PBEsol gives tetragonal MgZn₄O₅ in I4̄ a lowest optical phonon frequency at Γ (imaginary shown as negative) of 130.4 cm-1.
PBEsol gives monoclinic In₂GeSiO₇ in Cm a ⟨ε∞⟩ of 3.689 and an orientationally averaged refractive index in the long-wavelength limit of 1.921.
LDA predicts that a (112̄0)-oriented surface of rhombohedral CoNiSi₄ in R3̄m (5.6 Å thick layer) has a calculated VBM–CBM gap of 0.00 eV.
PBE gives a sheet of YCI a density of states N(E) averaged over approximately EF ± 0.4 eV of 0.264 states/eV per atom.
PBEsol predicts that a (010)-oriented surface of orthorhombic ZrRuSi₂ in Pmc2₁ (21.2 Å thick layer) has a surface energy γ of 2.70 J m⁻².
HSE06@PBE gives the (110) surface of SrCa2F6 in Immm (9.8 Å film) an ionisation energy of 9.65 eV.
PET-OMat-S (machine-learned potential) predicts that Al2PAs in Cm has an E_f of -0.55 eV per atom.
HSE06@PBE predicts that a sheet of Al₃In₃Se₄S₂ (remark: doubtful) has an electron affinity (EA) of 3.66 eV.
PBE gives Y2In2Sc4Al3GaN12 in C2 an average nearest-neighbor distance around Al (CN = 6) of 2.177 angstrom and an average nearest-neighbor distance around Ga (CN = 6) of 2.251 angstrom.
r²SCAN+D3(BJ) gives monoclinic AlInN₂ in Cm a calculated widest DOS gap near the Fermi level EF of 1.619 eV and a calculated gap between the highest occupied and lowest unoccupied levels of 1.619 eV. Experiment gives Al0.5In0.5N (alloy, wurtzite, P63mc) an optical gap of 2.56 eV (film, sputtered on sapphire, degenerate n-type 10^20-10^21 cm-3, Burstein-Moss shifted).
PBEsol predicts that the (001) surface of rock-salt ZnO in Fm-3m (10.7 Å film) has an ionisation energy of 5.16 eV. Measurements on ZnO (P63mc) find an ionisation energy of 7.82 eV (photoemission threshold).
MACE-MPA-0 (machine-learned potential) predicts that the (010) surface of W2TiVO8 in Cmmm (6.9 Å film) has a surface energy γ of 0.57 J m⁻².